IrPd7 in #225 by r²SCAN -> electron-phonon resistivity at 300 K 15.9 μΩ cm
CaPdCuGa in #160 by r²SCAN -> electron-phonon resistivity at 300 K 13.1 μΩ cm
ZrCuGeSi in #129 by PBEsol -> electron-phonon resistivity at 300 K 20.5 μΩ cm
ordered Sr1.5Ca0.5Mg in #123 by r²SCAN -> electron-phonon resistivity at 300 K 23.5 μΩ cm
Y3ScC2Te2 in #156 by PBEsol -> electron-phonon resistivity at 300 K 64.9 μΩ cm
Ti4MoIr3 in #139 by PBEsol -> electron-phonon resistivity at 300 K 27.3 μΩ cm
RuPt2AuAl2 in #115, using the RuPt2CuAl2 cell parameters by r²SCAN -> electron-phonon resistivity at 300 K 29.6 μΩ cm
NbIrCo2 in #123, (110) biaxial strain, ε = +1.6% by r²SCAN -> electron-phonon resistivity at 300 K 11.6 μΩ cm